Calculated properties

Crystal	Symmetry	Case	Method	On-site force constant (stiffest axis, with all other atoms held) [eV/Å²]	On-site force constant (middle axis, with all other atoms held) [eV/Å²]	On-site force constant (softest axis, with all other atoms held) [eV/Å²]
4H-silicon carbide	P63mc, #186	defect pair of interstitial nitrogen and nitrogen incorporated on the carbon sublattice (N(i)–N(C)), 4H polytype, charge 0, Cs symmetry, atom: the other of the defect's two N, with 1 N and 2 Si as neighbours	r²SCAN	50.5	43.2	5.96